Within PET-MAD-S 1.6 (machine-learned potential), SnAs2S2Te2 [I-4m2] is found to have a lowest optical phonon at the zone centre (negative if imaginary) of -239.7 cm⁻¹. ordered W0.5Mo0.5O3 [P4mm] (-1% biaxial strain in the (001) plane) was studied in DFT-PBE, where its lowest optical phonon at the zone centre (negative if imaginary) equals -360.8 cm⁻¹. Within DFT-PBE, KNaSbNbO6 [F-43m] (+3% biaxial strain in the (110) plane) is found to have a lowest optical phonon at the zone centre (negative if imaginary) of 37.26 cm⁻¹, a mean electronic relative permittivity of 4.973 and a long-wavelength refractive index (mean over directions) of 2.230. Within PW91, willemite-II Si3N4 is found to have a lowest optical phonon at the zone centre (negative if imaginary) of 276.8 cm⁻¹. CoAgAl2 [P4/mmm] (+2% uniaxial strain along [001]) was studied in DFT-PBEsol, where its lowest optical phonon at the zone centre (negative if imaginary) equals 84.95 cm⁻¹. ReNi2Zn [Pmmm] was studied in PET-OMat-S (machine-learned potential), where its lowest optical phonon at the zone centre (negative if imaginary) equals 93.49 cm⁻¹. Within DFT-PBEsol, NaLaZr2O6 [Imm2] (+2.4% biaxial strain in the (001) plane) is found to have a lowest optical phonon at the zone centre (negative if imaginary) of -44.28 cm⁻¹. Li6BiAsO8 [P2] was studied in SevenNet-l3i5 (machine-learned potential), where its lowest optical phonon at the zone centre (negative if imaginary) equals 101.6 cm⁻¹. Within PET-OMAD-S (machine-learned potential), GaAlAsSb [P3m1] is found to have a lowest optical phonon at the zone centre (negative if imaginary) of 51.76 cm⁻¹. Cd3Be3S4Se2 [P3m1] was studied in PET-OMAD-S (machine-learned potential), where its lowest optical phonon at the zone centre (negative if imaginary) equals 28.61 cm⁻¹. ordered In0.8Ga0.2P0.6Sb0.4 [R3m] was studied in PET-MAD-S 1.6 (machine-learned potential), where its lowest optical phonon at the zone centre (negative if imaginary) equals 29.93 cm⁻¹. BaSrNiAsO6 [F-43m] was studied in MACE-MPA-0 (machine-learned potential), where its lowest optical phonon at the zone centre (negative if imaginary) equals 59.09 cm⁻¹.